At the r2SCAN level, tetragonal Ba2Mg3AlGe4 [P-4m2] shows a shear modulus of 31.3 GPa, a Young's modulus of elasticity of 77.6 GPa, a Poisson's ratio of 0.24, a mass density of 4.57 g cm⁻³, a modulus of hydrostatic compression of 49.9 GPa and an A_U of 0.07.
According to r2SCAN, tetragonal Y2AuZn3Al4 [P-4m2] has a shear modulus of 46.9 GPa, a Young's modulus of elasticity of 120 GPa, a Poisson's ratio of 0.28, a mass density of 6.08 g cm⁻³, a modulus of hydrostatic compression of 90.6 GPa and an A_U of 0.34.
At the r2SCAN+rVV10 level, monoclinic BaCaLa2Se4 [P2/m] shows a shear modulus of 32.4 GPa, a Young's modulus of elasticity of 82.3 GPa, a Poisson's ratio of 0.27, a mass density of 5.46 g cm⁻³, a modulus of hydrostatic compression of 59.4 GPa and an A_U of 1.9.
At the r2SCAN level, YMn2Si2 [I4/mmm] shows a shear modulus of 89.8 GPa, a Young's modulus of elasticity of 218 GPa, a Poisson's ratio of 0.22, a mass density of 5.36 g cm⁻³, a modulus of hydrostatic compression of 128 GPa and an A_U of 0.40. In experiments on YMn2Si2 (I4/mmm), the density is 5.18 g/cm³ (ThCr2Si2 type, powder, 293 K, from lattice constants, neutron diffraction).
According to r2SCAN, orthorhombic PtRh2Te2 [Ibam] has a shear modulus of 46.1 GPa, a Young's modulus of elasticity of 125 GPa, a Poisson's ratio of 0.36, a mass density of 11.6 g cm⁻³, a modulus of hydrostatic compression of 144 GPa and an A_U of 1.1.
At the r2SCAN level, trigonal Sr2Ca4La [P3m1] shows a shear modulus of 9.1 GPa, a Young's modulus of elasticity of 23.1 GPa, a Poisson's ratio of 0.27, a mass density of 2.44 g cm⁻³, a modulus of hydrostatic compression of 16.7 GPa and an A_U of 1.2.
At the r2SCAN+rVV10 level, tetragonal CsAgCl2 [P4/nmm] shows a shear modulus of 5.7 GPa, a Young's modulus of elasticity of 15.7 GPa, a Poisson's ratio of 0.38, a mass density of 4.25 g cm⁻³, a modulus of hydrostatic compression of 22.5 GPa and an A_U of 9.3.
At the r2SCAN level, tetragonal V5WMo4 [P4/mmm] shows a shear modulus of 65.1 GPa, a Young's modulus of elasticity of 179 GPa, a Poisson's ratio of 0.38, a mass density of 9.54 g cm⁻³, a modulus of hydrostatic compression of 242 GPa and an A_U of 1.4.
According to r2SCAN, hexagonal Ba5Ga5Pb [P-6m2] has a shear modulus of 19.5 GPa, a Young's modulus of elasticity of 48.5 GPa, a Poisson's ratio of 0.24, a mass density of 5.98 g cm⁻³, a modulus of hydrostatic compression of 31.1 GPa and an A_U of 0.26.
According to r2SCAN+rVV10, triclinic ZnInGaSe3S [P1] has a shear modulus of 23.3 GPa, a Young's modulus of elasticity of 59.2 GPa, a Poisson's ratio of 0.27, a mass density of 4.99 g cm⁻³, a modulus of hydrostatic compression of 42.7 GPa and an A_U of 1.1.
At the r2SCAN level, BaNb2O6 [C2221] shows a shear modulus of 59.2 GPa, a Young's modulus of elasticity of 148 GPa, a Poisson's ratio of 0.25, a mass density of 5.61 g cm⁻³, a modulus of hydrostatic compression of 94.1 GPa and an A_U of 0.32. Experimentally, BaNb2O6 (phase not stated) has a density of 5.44 g/cm³.
At the r2SCAN level, hexagonal VCoB [P-62m] shows a shear modulus of 190 GPa, a Young's modulus of elasticity of 463 GPa, a Poisson's ratio of 0.22, a mass density of 7.07 g cm⁻³, a modulus of hydrostatic compression of 276 GPa and an A_U of 0.36.